Calculated properties

We ran GGA-PBEsol on monoclinic ordered In0.6Ga0.4P0.4As0.6 [Cm, no. 8] (remark: without LO-TO splitting) and found that its top optical phonon is 343 cm⁻¹.
We ran r²SCAN on Sn substituting for Sb in Sr2Rh5Sb4 [Fmmm] (1 in 12) and found that its substitution energy is 0.01 eV.
We ran r²SCAN on the (110) surface plane of monoclinic HgIn4Te3 [P2/c, no. 13] (11.1 Å film) and found that its surface energy is 0.28 J/m².
When a neutral Te vacancy (site 6 of 6) in BiInSb2Te6 [P1] (30-atom cell, from the pure elements) is calculated with r2SCAN+D3(BJ), the defect formation energy is 1.85 eV.
When a (0001) surface slab of Ni3Ta (about 13 Å thick, with Co for the outermost Ni) is calculated with HSE12, the net moment is 0.23 μB per atom.
When a neutral vacancy on the H sublattice (V_H) in rhombohedral BrHIY [R3m, no. 160] (28-atom cell) is calculated with r2SCAN+D3(BJ), the net spin moment of the cell is 0.999 μB and the largest spin moment on one atom is 0.168 μB.
We ran HSE on the (11-20) surface plane of hexagonal BrCaHS [P63mc, no. 186] (6.5 Å film) and found that its surface energy is 0.32 J/m².
We ran HSE on the (110) surface plane of monoclinic Se4Sn3 [C2/m, no. 12] (11.5 Å film) and found that its ionization potential is 5.09 eV.
When Pt substituting for Si in MgCu2SiSe4 [Pmn21] (1 in 4) is calculated with r2SCAN+SOC (remark: doubtful: it includes the strain energy of another functional's geometry), the substitution energy is 2.19 eV.
We ran PET-MAD-S 1.6 (machine-learned potential) on neutral Te on the Se site (Te_Se) in a sheet of SeTeZr (48-atom cell, from the pure elements) and found that its defect formation energy is 0.74 eV.
We ran r2SCAN+rVV10 on a Se-for-Cl substitution (Se_Cl) (site 1 of 2) in rhombohedral CaCl6GeNa2 [R3, no. 146] (1 in 24) and found that its net spin moment of the cell is 1 μB and its largest spin moment on one atom is 0.262 μB.
When the (100) surface plane of tetragonal Ca2Ga2Sr [I4/mmm, no. 139] (7.3 Å film) is calculated with r2SCAN+SOC (remark: doubtful: it includes the strain energy of another functional's geometry), the surface energy is 0.59 J/m².
We ran HSE on the (010) surface of KCl2 [C2/m] (6.5 Å film) and found that its calculated band gap is 3.95 eV.
When neutral Pt on the Ag site (Pt_Ag) (8-fold site) in monoclinic Ag3F7Pt [Cm, no. 8] (33-atom cell) is calculated with LC-ωPBE (remark: doubtful), the calculated widest gap near the Fermi level is 5.955 eV.
When neutral Nb on the Ge site (Nb_Ge) (next to 8 Ge, 2 Nb, 1 Si and 3 Ti) in monoclinic Ge5NbSi3Ti3 [P2, no. 3] (36-atom cell) is calculated with TM, the density of states within about 0.4 eV of the Fermi level is 0.381 states/eV per atom.
We ran HSE on the (11-20) surface plane of rhombohedral potassium niobium oxide [R-3, no. 148] (10.9 Å film) and found that its calculated band gap is 5.52 eV.
We ran r²SCAN on the (110) surface plane of tetragonal Nb5Ta4Ti [P4/mmm, no. 123] (9.3 Å film) and found that its mean distance to the nearest neighbour is 2.740 Å, its distance between the film's outermost nuclei is 6.851 Å and its shortest distance between two atoms is 2.707 Å.
When a Pb-for-Ti substitution (Pb_Ti) in GaNTi2 MAX phase (1 in 16) is calculated with HSE, the density of states within about 0.4 eV of the Fermi level is 0.322 states/eV per atom.
When a Ca-for-Na substitution (Ca_Na) in trigonal H6LiNa2Rh [P-3m1, no. 164] (1 in 6) is calculated with r²SCAN, the lattice constant a is 5.139 Å, the lattice constant c is 4.943 Å, the mean distance from the doped site to its 9 nearest neighbours is 2.484 Å and the change in volume per atom is -1.924 %.
We ran SevenNet-0 (machine-learned potential) on monoclinic Ba2GaMg2 [C2/c, no. 15] (remark: without LO-TO splitting) and found that its top optical phonon is 171 cm⁻¹.
When the (100) surface of ZrSnO4 [I-4m2] (5.9 Å film) is calculated with r²SCAN, the ionization potential is 6.58 eV.
We ran GGA-PBEsol on a (010) surface slab of AgAu4Sn (about 13 Å thick (on the ordered crystal's own axes)) and found that its lattice constant a is 5.036 Å, its lattice constant b is 5.042 Å, its mean distance to the nearest neighbour is 2.835 Å and its height between the outermost atoms is 11.57 Å.
When Ga substituting for In (7-fold site) in Pt3In4 [R-3m] (1 in 16) is calculated with r2SCAN+SOC (remark: doubtful: it includes the strain energy of another functional's geometry), the substitution energy is -0.12 eV.
When tetragonal Al5CoHf [P4/mmm, no. 123] is calculated with HSE, the density of states within about 0.4 eV of the Fermi level is 0.250 states/eV per atom.